First-principles data

## C12H10N2Te2 (P1, no. 1), 3 GPa
r²SCAN+D3(BJ) results
lowest zone-center optical phonon frequency (negative if imaginary): 54.75 1/cm

## Ba2GaNbO6 (P4/mmm)
MACE-MPA-0 (machine-learned potential) results
lowest zone-center optical phonon frequency (negative if imaginary): -66.71 1/cm

## Ag2LuO4 (I4_1/a, no. 88)
MACE-MPA-0 (machine-learned potential) results
lowest zone-center optical phonon frequency (negative if imaginary): 115.8 1/cm

## Zn7Pt3 (Amm2, no. 38)
PET-OMat-S (machine-learned potential) results
lowest zone-center optical phonon frequency (negative if imaginary): 39.05 1/cm

## GaKOS (Pmm2, no. 25)
DFT-LDA results
lowest zone-center optical phonon frequency (negative if imaginary): 64.71 1/cm

## PtCo3Fe3Mn (P4mm, no. 99)
DFT-LDA results
remark: not the ground state; doubtful
lowest zone-center optical phonon frequency (negative if imaginary): 138.1 1/cm

## Zn2V3 (I4/mmm, no. 139)
PET-MAD-S 1.6 (machine-learned potential) results
lowest zone-center optical phonon frequency (negative if imaginary): 87.83 1/cm

## Cu4Zr6HfY (I4mm, no. 107)
MACE-MPA-0 (machine-learned potential) results
lowest zone-center optical phonon frequency (negative if imaginary): 49.72 1/cm

## RuBi6O12 (R-3)
CHGNet 0.3.0 (machine-learned potential) results
lowest zone-center optical phonon frequency (negative if imaginary): -65.63 1/cm

## Ga6C3N2 (R-3m, no. 166)
MACE-MPA-0 (machine-learned potential) results
lowest zone-center optical phonon frequency (negative if imaginary): 65.08 1/cm

## Sc2Mg2O5 (P6_3/mmc, no. 194)
rigid-ion Morse (force field) results
lowest zone-center optical phonon frequency (negative if imaginary): 48.36 1/cm

## half-Heusler SnNiZr
DFT (PBEsol) results
lowest zone-center optical phonon frequency (negative if imaginary): 198.8 1/cm
refractive index difference ne − no: 0.000

## Sn6ScCa (P4/mmm, no. 123)
PET-OMat-S (machine-learned potential) results
lowest zone-center optical phonon frequency (negative if imaginary): 49.15 1/cm

## AuS2I (C2221)
DFT-LDA results
remark: doubtful: it relaxed to a cell whose proportions differ from the given one's by over 8%
lowest zone-center optical phonon frequency (negative if imaginary): 18.22 1/cm

## HfLaSbO6 (P312, no. 149)
DFT (PBEsol) results
lowest zone-center optical phonon frequency (negative if imaginary): 95.85 1/cm
average high-frequency dielectric constant: 4.132
onset energy of strong light absorption (abs. coeff. 10/μm): 4.256 eV
reflectivity at 589 nm: 13.18 %
589 nm refractive index: 2.140
extinction coefficient at 589 nm: 0.000

## Al4Nb2Y (I4/mmm, no. 139)
optB88-vdW results
lowest zone-center optical phonon frequency (negative if imaginary): 124.1 1/cm

## PdSi2 (Fm-3m)
PET-MAD-S 1.6 (machine-learned potential) results
lowest zone-center optical phonon frequency (negative if imaginary): 233.8 1/cm

## FeSc6Se2 (P-62m, no. 189)
SevenNet-0 (machine-learned potential) results
lowest zone-center optical phonon frequency (negative if imaginary): 66.08 1/cm

## Ni2PdCo3Fe2 (Cmmm, no. 65)
r2SCAN meta-GGA results
lowest zone-center optical phonon frequency (negative if imaginary): 142.7 1/cm

## FeCo3Mn4 (P4/mmm, no. 123)
DFT (PBEsol) results
lowest zone-center optical phonon frequency (negative if imaginary): 122.9 1/cm

## CdSbO2Cl (C2/m, no. 12)
MACE-MPA-0 (machine-learned potential) results
lowest zone-center optical phonon frequency (negative if imaginary): 23.58 1/cm

## Pb3Hg2S4Te (R3m)
PET-MAD-S 1.6 (machine-learned potential) results
lowest zone-center optical phonon frequency (negative if imaginary): -99.50 1/cm

## CdAuY4 (P4/mmm, no. 123)
MACE-MPA-0 (machine-learned potential) results
lowest zone-center optical phonon frequency (negative if imaginary): 46.08 1/cm

## Ga3InP2Sb2 (Cmm2, no. 35)
MACE-MPA-0 (machine-learned potential) results
lowest zone-center optical phonon frequency (negative if imaginary): 55.50 1/cm